First-principles data

[LAK on r2SCAN geometries] a-In–Ga–Zn–O with cation ratio In:Ga:Zn = 1:4:1, Ga atom (bonded to 5 O at 1.87 to 2.04 Å) (the higher in coupling of 2 such), melt-quench model no. 1, without defects (remark: such values missed their lab check; a learned potential made the glass): ⁷¹Ga quadrupole coupling C_Q (eQV_zz/h) = 20.1 MHz